Q: What does rVV10 give for a 2D sheet of TiSnSe2Te2 (P2/m) (layer count 1)?
A: The cleaving energy is 0.44 J/m².

Q: What does HSE06 give for Al11RhO18 (Cm) (close pair)?
A: The a-axis length is 14.29 Å, the unit-cell parameter b is 8.802 Å, the lattice parameter c is 11.28 Å and the closest separation of the Rh atom pair is 2.994 Å.

Task: estimate the HSE06 result for the RbLiZnO2 (100) surface (I-4m2) (slab thickness = 7.0 Å).
Answer: valence band maximum below the vacuum level 5.15 eV

Q: What does CAM-B3LYP give for Ba2Ge2As3P (C2)?
A: The calculated band gap is 3.08 eV.